Calculated properties

| Compound | Space group | Case | Functional | Remark | Mean electron mass [electron masses] | observed |
|---|---|---|---|---|---|---|
| Sn4Se5S3 | Cm | +0.5% uniaxial strain along [100] | PBE | - | 0.35 | - |
| Ga2Al2SnO8 | C2/m | - | PBEsol | - | 0.32 | - |
| lead tin titanium oxide (Pb₃SnTi₂O₉) | Cmmm, no. 65 | - | r²SCAN | doubtful | 1.27 | - |
| barium beryllium sulfide (BaBeS₄) | P2₁/c, no. 14 | - | PBE | doubtful | 0.63 | - |
| lithium bismuth titanium oxide (LiBiTi₂O₆) | R3, no. 146 | under biaxial strain of +1.5% in the (0001) plane | PBEsol | doubtful | 0.89 | - |
| Rb₄Si₂GeCS₂ | Cm, no. 8 | +2.4% strain applied along the [100] axis | PBE | - | 0.25 | - |
| rubidium scandium hafnium oxide (RbScHf₂O₆) | Amm2, no. 38 | pressurized to 7.5 GPa | GLLB-SC | - | 1.78 | - |
| NaLiTaVO₆ | R3, no. 146 | under biaxial strain of +2.4% in the (11-20) plane | PBE | doubtful | 1.89 | - |
| tausonite (STO) | - | - | r²SCAN | - | 0.61 | electron mass 1.3 m_e (density-of-states, degenerate n-type, Schottky barrier tunnelling) |
| Pb2ZrTiO6 | Imm2 | +4.5% shear strain between [010] and [001] | PBE | - | 1.05 | - |
| ordered Cd₀.₂₅Zn₀.₇₅Te | Amm2, no. 38 | - | PBE | - | 0.07 | - |
| platinum diselenide (PtSe₂) | - | 2D form, uniaxial ΔL/L0 = -0.5% along the in-plane direction orthogonal to a shortest lattice vector | PBEsol | doubtful | 0.28 | - |